First-principles data

Compound; Symmetry; Theory; Cell volume per atom [Å3/atom]
tetragonal Ba2HfTi4O7N2; I4/mmm; r²SCAN; 12.6